DFT results

| Crystal | Space group | System | Theory | Remark | Result |
|---|---|---|---|---|---|
| ZnCuSr2 | R3m, no. 160 | - | PBEsol | without LO-TO splitting | top zone-centre optical mode 176 1/cm |
| ordered In0.6Ga0.2Al0.2As | Cm, no. 8 | - | LDA | - | E_form -0.28 eV per atom |
| TlSbF6 | C2/m, no. 12 | - | LDA | - | hole conductivity effective mass (directional harmonic mean) 2.042 m_0 |
| ZnSr2O3 | Immm, no. 71 | - | HSE06 | - | theoretical energy band gap 2.40 eV |
| BiLiRbCs | P2_1/m, no. 11 | - | PBEsol | doubtful | hole conductivity effective mass (directional harmonic mean) 1.527 m_0 |
| La2PTe | R-3m, no. 166 | - | PBEsol | - | lowest optical-branch frequency at the BZ center (negative for an imaginary mode) 103.0 1/cm; basal-plane ρe-ph at room temperature 22.35 μΩ·cm; phonon-induced electrical resistivity in the c direction at room temperature 41.86 μΩ·cm; λep 0.251; electron mean free path (EMFP) at room temperature 8.739 nm |
| ThSi2-type YSi2 | I41/amd | +1.5% biaxial strain in the (110) plane | r²SCAN | without LO-TO splitting | top zone-centre optical mode 411 1/cm |
| LaScSe2 | R3m | - | r²SCAN | - | cell volume per atom 24.4 Å^3/atom |
| FeTi3 | Immm, no. 71 | - | SCAN+rVV10 | - | density of electronic states g(E) within roughly 0.2 eV on either side of the Fermi level 0.971 states/eV per atom; Fermi-surface average of vF 2.426 10⁵ m/s |
| La2IrAg | P21/m | - | vdW-DF-C09 | - | E_form -0.49 eV per atom |
| Mg3Al2O6 | R3m | - | r²SCAN | - | E_form -2.99 eV per atom |
| HfZr2N3 | Immm, no. 71 | - | PBEsol | - | electron-phonon resistivity at 300 K 12.2 μΩ·cm |